NaBiZrTiO₆ (Cm, #8) was studied in PBEsol+U, where its electron effective mass equals 1.73 electron masses.
Within DFT (LDA), a 2D sheet of 1T-SnSe₂ (P3̄m1, #164) (thickness of 4 layers) is found to have an electron affinity of 5.56 eV. Measurements on SnSe2 (P-3m1) find an electron affinity of 5.18 eV (n-type).